## gaseous RuMe3, name: trimethylruthenium
CCSD(T)//ωB97X-D3(BJ) results
remark: not checked against measurements
vertical ionization potential: 7.49 eV
adiabatic ionization potential: 7.37 eV
EA (vertical): 0.92 eV
adiabatic electron affinity EA_ad: 1.02 eV
vertical photodetachment energy of the anion: 1.00 eV